{"formula": "Y5RhAu4", "sg": "P4/mmm", "case": "(110) surface, 9.9 Å film", "xc": "HSE06", "work function [eV]": 3.35}